Computed values

crystal  method  remark  E<sub>max</sub>(proposed path) − E(gas-phase reactant) [eV]
dissociation of adsorbed BH<sub>2</sub>OC(CH<sub>3</sub>)(CHC(CH<sub>3</sub>)(O)) into adsorbed BHOC(CH<sub>3</sub>)(CHC(CH<sub>3</sub>)(O)) and an adsorbed H atom on the (211) surface of Ir  optB88-vdW//rev-vdW-DF2  the same calculation in rev-vdW-DF2 missed its lab check; the path may not begin at the reactant's pose; no saddle, as the path falls straight to the products  -2.51
reaction Al(CH3)2(Cp)* → Al(CH3)2* + (Cp)* on Al-terminated NiAl(100)  RPBE//rev-vdW-DF2  no saddle was found on the path  -1.09